Simulation summary

α-cristobalite SiO<sub>2</sub>(101) slab terminated by 2.4 Me3SiO and 2.4 OH groups per nm² of surface, O atom (bonded to O and Si of the surface; accepting an H bond from O) of adsorbed atomic O, surface coverage 0.61 nm⁻² by r²SCAN on r²SCAN+rVV10 geometries (remark: one of several forms of this termination; at best metastable, as a reacted form is lower; a bond of the surface opens) => atoms-in-molecules (AIM) charge on O in the ground state -0.82 e